We ran r²SCAN+rVV10 on r²SCAN geometries on cleavage fracture on a (110) plane decorated with S_Mo substitutional defects in cubic Mo (space group Im-3m) (3.56 S atoms/nm² (1 per 4 primitive surface cells), charge-neutral supercell, cleaved between atomic layers 2.23 Å apart) (remark: not checked against measurements) and found that its change in the rigid work of separation per S atom (from the pure crystal's) is -2.28 eV, its peak traction (in rigid separation, estimated at r2SCAN's peak opening) is 32.5 GPa and its relative change in the peak traction (from the pure crystal's, estimated at r2SCAN's peak opening) is -21.6 %.
We ran r²SCAN+rVV10 on Ca-Zr co-doped wurtzite AlN with 4.17% Ca and 4.17% Zr on the cation sites (stress-free, Al44Ca2Zr2N48 SQS supercell, one configuration) and found that its density is 3.400 g/cm³, its effective polar phonon frequency (perpendicular to c) is 647 cm-1 and its effective polar phonon frequency (along c) is 571 cm-1.
We ran scalar-relativistic r²SCAN on an isolated H⁰–Ge⁰ atom pair (lowest-energy state found, ratio of the interatomic potential to the unscreened nuclear repulsion) (remark: not checked against measurements) and found that its screening function (0.05 Å apart) is 0.680, its screening function (0.07 Å apart) is 0.598, its screening function (0.1 Å apart) is 0.502, its screening function (0.125 Å apart) is 0.440, its screening function (0.15 Å apart) is 0.386 and its screening function (0.2 Å apart) is 0.297.
When an O atom (neighbours Zn at 1.95 Å (which has 4 O), In at 2.13 Å (4 O), In at 2.17 Å (5 O), In at 2.29 Å (5 O); 2.46 Å from the defect) at an O vacancy holding one H (charge +1; as H on metal; the missing O was bonded to 3 In; nearest metals In at 1.8 Å, In at 2.2 Å, In at 2.3 Å, In at 3.2 Å and In at 3.6 Å) in amorphous 10:1:1 indium-gallium-zinc oxide is calculated with HSE06 ΔSCF on r²SCAN geometries (remark: not checked against measurements; a learned potential made the glass; without the cell's charged background, about 0.2 eV higher per unit of positive charge), the core-level O 1s binding-energy shift (relative to its element's mean in the defect-free film) is 0.55 eV.
When In single atom + V_S(top) in free-standing 1T-ZrS2 monolayer (adsorption from the upper side, relaxed) is calculated with r²SCAN+rVV10 (remark: this method missed its lab check), the height above the sheet's mid-plane is 2.75 Å.
When the reaction SiH2Cl2(g) → SiH2Cl* + Cl* (dissociative adsorption) at the two atoms of one dimer (bare Si and bare Si) on otherwise H-terminated Si0.75Ge0.25(001)-(2×1), coherently strained to Si (−1.0% strain) (surface supercell of 2.36 nm²) is calculated with transition-state theory on RPBE//r²SCAN+rVV10 (remark: r2SCAN+rVV10 missed its lab check on barriers; one random arrangement of the alloy), the log10 of the rate of crossing the barrier in s⁻¹ (from the gas at 1 Torr, per free site, 400 °C) is -1.1, the log10 of the rate of crossing the barrier in s⁻¹ (from the gas at 1 Torr, per free site, 600 °C) is -0.5, the log10 of the rate of crossing the barrier in s⁻¹ (from the gas at 1 Torr, per free site, 800 °C) is -0.1 and the log10 of the rate of crossing the barrier in s⁻¹ (from the gas at 1 Torr, per free site, 1000 °C) is 0.2.
When the gas-phase dissociative electron attachment e⁻ + Ni(MeCp)(OH) → Ni(OH) + MeCp⁻ is calculated with B2GP-PLYP-D3(BJ)//ωB97X-D3(BJ) (remark: not checked against measurements; spin-contaminated; an electronic state is unsure), the thermochemical threshold energy at 0 K is 2.13 eV.
When gaseous ZrBr4 (10 Pa in N2 diluent (100 Pa)) is calculated with unimolecular rate theory on r²SCAN-D4//PBE0-D3(BJ) (remark: the same calculation in ωB97M-V missed its lab check on main-group rates), the log10 of an upper bound on the total one-step unimolecular decomposition rate in s⁻¹ (100 °C) is -40.4, the log10 of an upper bound on the total one-step unimolecular decomposition rate in s⁻¹ (200 °C) is -28.3, the log10 of an upper bound on the total one-step unimolecular decomposition rate in s⁻¹ (300 °C) is -20.7 and the log10 of an upper bound on the total one-step unimolecular decomposition rate in s⁻¹ (400 °C) is -15.5.
When V_O + 2 H near the a-Al2O3/a-SiO2 interface (1.2 Å deep in a-Al2O3, measured from interface 1) is calculated with HSE06 hybrid DFT (remark: one site in one model; the defect moves or rebonds away from this site), the net spin moment (charge state +1) is 1 μB and the largest Hirshfeld spin of one atom, on H (charge state +1) is 0.27 μB.
We ran HSE06 hybrid DFT on Pd incorporated on the Si sublattice in alpha-quartz SiO2 (space group P3221) (total spin moment of 1 μB in the -1 charge state and 0 μB in the -2 charge state, with a metastable structure in the -1 charge state) (remark: a lower state was found; such energies were too low in their lab check) and found that its vertical emission energy if radiative (electron capture at charge -1) is 1.65 eV, its vertical photoionization energy (electron release from charge -2) is 4.03 eV, its vertical emission energy if radiative (hole capture at charge -2) is 3.79 eV and its vertical photoionization energy (hole release from charge -1) is 6.17 eV.
We ran r²SCAN+rVV10 on SiHMe3 adsorbed on bare Cu(111) (coverage 1.14 per nm², intact) and found that its shortest bond from adsorbate H to surface Cu is 1.69 Å and its largest change in Si-H bond length on adsorption is 0.056 Å.
We ran one-shot HSE06 on r²SCAN+rVV10 orbitals and geometries on a free-standing (001) slab of monoclinic (P21/c) ZrO2 with 6 cation layers (in-plane lattice: relaxed, reference area: as cut, surfaces: bare) (remark: not checked against measurements; the film left that phase as it relaxed, and what it became depends on the search; the k-mesh can miss a band edge) and found that its ionisation energy (mean of both faces) is 9.04 eV, its electron affinity (mean of both faces) is 3.18 eV and its calculated band gap (counting any surface states) is 5.87 eV.